Formula  Space group  System  Method  Result
BiMn2O5  Pbam  temperature: 300  Boltzmann equation in r2SCAN+U  r2SCAN+U average phonon linewidth-to-frequency ratio at 300 K 1.4 %; relative contribution of phonon coherences to the lattice thermal conductivity at 300 K (BTE, r2SCAN+U) 8.47 %
AgPb<sub>2</sub>Mg<sub>2</sub>V<sub>3</sub>O<sub>12</sub>  I4<sub>1</sub>/acd, tetragonal  temperature: 300  Boltzmann equation in r2SCAN+U  r2SCAN+U average phonon linewidth-to-frequency ratio at 300 K 4.8 %; r2SCAN+U coherence fraction κ<sub>C</sub>/(κ<sub>P</sub> + κ<sub>C</sub>) at 300 K 59 %